Calculated properties

Within PET-OMat-S (machine-learned potential), CaNa2SiSTe3 (space group Cm) (remark: without LO-TO splitting) is found to have a maximum zone-center phonon frequency (no LO-TO splitting) of 479 cm-1.
Ge5Si (space group P3m1) (uniaxial [0001] strain of +1.6%) was studied in GFN1-xTB (tight binding), where its strain energy Es equals 2.029 meV/atom and its σ_uniaxial (tensile > 0) equals 1.666 GPa.
Within PET-OMat-S (machine-learned potential), MgNaAgSnS4 (space group I-4) (uniaxial [001] strain of +0.8%) is found to have a cell volume per atom of 26 Å³ per atom.
Within PET-MAD-S 1.6 (machine-learned potential), TiTaNbIr (space group F-43m) is found to have a polycrystalline longitudinal elastic wave velocity vl of 4.466 km/s, a S-wave velocity of the polycrystalline material of 2.255 km/s and a Debye temperature from elastic constants of 296.8 K.
BeCd4S5 (space group I-4) was studied in MACE-MPA-0 (machine-learned potential), where its compression modulus equals 55 GPa.
Y3AgAl5 (space group P-62m) was studied in hybrid DFT (HSE06) (remark: doubtful: it includes the strain energy of another functional's geometry), where its ΔEf equals -0.6 eV per atom.
Within DFT (PBEsol), Sr2SnO4 (space group P21/m) (at 4 GPa) is found to have a cell volume per atom of 16 Å³ per atom.
Within DFT (PBEsol), MgCd4ZnS6 (space group P3m1) is found to have a Debye temperature from elastic constants of 243.7 K.
Within BEEF-vdW, Ru3Al2Si (space group P4/mmm) is found to have a density of electronic states g(E) within roughly 0.2 eV on either side of the Fermi level of 0.618 states/eV per atom.
CuAg4Sn (space group C2/m) was studied in HSEsol, where its calculated Eg equals 0.0 eV.
YPd2Al3 (space group P6/mmm) (+1.5% biaxial strain in the (10-10) plane) was studied in hybrid DFT (HSE06), where its cell volume per atom equals 18 Å³ per atom.
Within hybrid DFT (HSE06), Mo2SnPb3 (space group Fmm2) is found to have a polycrystalline longitudinal elastic wave velocity vl of 4.358 km/s, a S-wave velocity of the polycrystalline material of 2.614 km/s and a Debye temperature from elastic constants of 308.2 K.